Q: What does DFT (PBE) give for CN₂Ti₃ (#164) ((11-20) in-plane biaxial strain of +0.5%)?
A: The theoretical band gap is 0.00 eV.

Task: estimate the DFT (PBE) result for Li4TiO4 (Cmcm) (-0.5% uniaxial strain along [001]).
Answer: theoretical band gap 4.63 eV

Task: estimate the DFT (PBE) result for HfO₇TiY₂ (#8) ((100) in-plane biaxial strain of -0.5%).
Answer: theoretical band gap 4.28 eV

Task: estimate the DFT (PBEsol) result for LiO₁₃Ti₈ (#148) (pressurized to 2 GPa).
Answer: theoretical band gap 0.00 eV

Q: What does r2SCAN meta-GGA give for GeLiPb (#194)?
A: The theoretical band gap is 0.00 eV.

Task: estimate the SCAN result for Sr2GaTaO6 (C2/m).
Answer: theoretical band gap 4.46 eV

Task: estimate the PBE0 result for GeSi2O6 (C222).
Answer: theoretical band gap 7.56 eV

Task: estimate the DFT (PBE) result for CsF₆Pb₂Rb (#123).
Answer: theoretical band gap 3.07 eV